{"compound": "Ga2CO", "space_group": "R3m, no. 160", "method": "PBEsol", "softest optical mode frequency at q = 0 (negative if unstable) [cm^-1]": 112.3}
{"compound": "GaInSc10N12", "space_group": "C2/m, no. 12", "method": "LDA", "harmonic mean of the directional hole effective masses [mₑ]": 0.385}
{"compound": "VSe2", "space_group": "P-3m1, no. 164", "system": "neutral interstitial B (B_i), (0001)-oriented, in-plane biaxial strain of +1.5%, supercell size 24 atoms", "method": "PBE+D3(BJ)", "greatest distance moved by any host atom [Å]": 0.320}
{"compound": "Mo", "system": "(001) thin film, roughly 8 angstroms thick", "method": "PBE", "density of states within about 0.2 eV of the Fermi energy [states/eV per atom]": 1.431}